Computed values

[ωB97M-V/SMD//B3LYP-D4] cleavage of the Si–N bond in the cluster model Si(OSiH₃)₂(NH₂)–NHSiH₃ of silicon oxynitride by HF with H₃PO₄ in water, 3 further explicit waters, etchant at 1 mol/L, its parts already together, associative path (remark: this method missed its lab check): ΔG(TS7) vs. separated reactants, Si–N bond breaking, T = 25 °C = -24.5 kJ mol⁻¹, product-complex free energy at 25 °C, referenced to the free reactants = -75.9 kJ mol⁻¹